Calculated properties

- SiGeO4 (P21), (100) surface, 4.4 Å film: TPSS IP 8.4 eV
- rock-salt HfC (Fm-3m), (001) slab, 6.9 Å slab: LDA workfunction 4.2 eV [measured: HfC (Fm-3m): work function 3.47 eV (298 K)]